First-principles data

Ruddlesden-Popper Sr2SnO4 [I4/mmm], +1.6% biaxial strain in the (110) plane by DFT-r2SCAN -> volume 15.2 Å³ per atom